According to DFT-LDA, Ta₂NbAsB₂ (space group Amm2) (in the unit cell of Ta₂NbAsP₂) has an electronic density of states near the Fermi level (within about 0.2 eV) of 0.802 states/eV per atom.

At the DFT (r2SCAN) level, TaNb3C2As2 (space group P3m1) shows a density of 9.173 g/cm3, an average distance from each atom to its closest neighbor of 2.337 Å, a length of lattice vector a of 3.341 Å, a lattice parameter c of 11.86 Å and a mean distance between the arsenic site and the 6 closest atoms of 2.672 Å.

According to SCAN, AgMnO2 (space group C2/m) (remark: not the ground state) has a magnetization M of 1.00 μB/atom.

At the DFT (PBEsol) level, ZnGeAs2 (space group Pna21) shows an E_form of -0.12 eV/atom. Measurements on ZnGeAs2 (I-42d) find a formation enthalpy of -73.2 kJ/mol.

According to TPSS, Ni₂In (space group Fd3̄m) has a calculated electronic band gap of 0.00 eV.

At the PET-MAD-S 1.6 (machine-learned potential) level, Na₂InLaIBr₅ (space group P1) shows an average volume per atom of 36.0 A^3/atom.

According to DFT (r2SCAN), CaZrF6 (space group Cmme) has a calculated minimum direct energy gap of 7.096 eV.

At the DFT (PBEsol) level, Al₃P₂As (space group C222) (remark: without LO-TO splitting) shows a highest Γ-point phonon frequency of 436 1/cm.